gaseous SnMe3I (name: iodotrimethyltin) was studied in CCSD(T)//ωB97X-D3(BJ) (remark: not checked against measurements; probably a little low, as the bonds to iodine come out too short), where its first VDE of the corresponding monoanion equals 1.85 eV. Within PBE0-D3(BJ)//ωB97X-D3(BJ), gaseous BCl(NH3) (name: amminechloroboron) (remark: not checked against measurements; the ion is at best metastable) is found to have a VDE of the anion (dissociated into weakly bound fragments) of 1.86 eV. Within ωB97M-V//ωB97X-D3(BJ), gaseous FCN (name: cyanogen fluoride) (remark: not checked against measurements) is found to have a first VDE of the corresponding monoanion of 2.48 eV. Within CCSD(T)//ωB97X-D3(BJ), gaseous RuHCl (name: chlorohydridoruthenium) (remark: not checked against measurements) is found to have a first VDE of the corresponding monoanion of 2.32 eV. Within ωB97M-V//ωB97X-D3(BJ), gaseous SiH2(NHMe2) (name: (dimethylamine)dihydridosilicon) (remark: not checked against measurements; the ion is at best metastable) is found to have a VDE of the anion (dissociated into weakly bound fragments) of 1.27 eV. gaseous CH2=CHCN (name: acrylonitrile) was studied in PBE0-D3(BJ)//ωB97X-D3(BJ) (remark: not checked against measurements; more diffuse functions might bind the anion more; the ion is at best metastable), where its first VDE of the corresponding monoanion equals 0.24 eV. gaseous ZrH2Cl (name: chlorodihydridozirconium) was studied in r²SCAN-D4//ωB97X-D3(BJ) (remark: not checked against measurements; a ground state's spin is unsure), where its first VDE of the corresponding monoanion equals 1.32 eV. Within CCSD(T)//ωB97X-D3(BJ), gaseous CHClI2 (name: chlorodiiodomethane) (remark: not checked against measurements; not a one-electron transition, so may not be a spectrum's first strong band) is found to have a VDE of the anion (dissociated into weakly bound fragments) of 3.38 eV. Within B2GP-PLYP-D3(BJ)//ωB97X-D3(BJ), gaseous ZnEt2(NCMe) (name: (acetonitrile)diethylzinc) (remark: not checked against measurements; the ion is at best metastable) is found to have a first VDE of the corresponding monoanion of 1.28 eV. Within ωB97M-V//ωB97X-D3(BJ), gaseous Ir(OMe) (name: methoxoiridium) (remark: not checked against measurements; a ground state's spin is unsure; not a one-electron transition, so may not be a spectrum's first strong band) is found to have a first VDE of the corresponding monoanion of 1.38 eV. Within PBE0-D3(BJ)//ωB97X-D3(BJ), gaseous HfCp2F2 (name: bis(cyclopentadienyl)difluorohafnium) (remark: not checked against measurements; more diffuse functions might bind the anion more; the ion is at best metastable) is found to have a first VDE of the corresponding monoanion of 0.27 eV. gaseous BH(AsH3) (name: (arsine)hydridoboron) was studied in CCSD(T)//ωB97X-D3(BJ) (remark: not checked against measurements), where its vertical electron detachment energy of the rearranged anion equals 0.76 eV. Within CCSD(T)//ωB97X-D3(BJ), gaseous TaH2 (name: tantalum dihydride) (remark: not checked against measurements; a ground state's spin is unsure; not a one-electron transition, so may not be a spectrum's first strong band) is found to have a first VDE of the corresponding monoanion of 1.06 eV. gaseous CoHCl2 (name: dichlorohydridocobalt) was studied in r²SCAN-D4//ωB97X-D3(BJ) (remark: not checked against measurements; not a one-electron transition, so may not be a spectrum's first strong band), where its first VDE of the corresponding monoanion equals 3.83 eV. gaseous Ru(PF3)3 (name: tris(trifluorophosphine)ruthenium) was studied in PBE0-D3(BJ)//ωB97X-D3(BJ) (remark: not checked against measurements), where its first VDE of the corresponding monoanion equals 3.23 eV. Within B2GP-PLYP-D3(BJ)//ωB97X-D3(BJ), gaseous HfF2(OH)2 (name: difluorodihydroxohafnium) (remark: not checked against measurements; the ion is at best metastable) is found to have a first VDE of the corresponding monoanion of 1.59 eV.